DFT results

GGA-PBEsol run on YAlN2 in P3m1, -3% biaxial strain in the (0001) plane finished: bulk modulus = 152 GPa
GGA-PBEsol run on tetragonal AlBN2 in P-4m2, +3% shear strain between [001] and [100] finished: bulk modulus = 268 GPa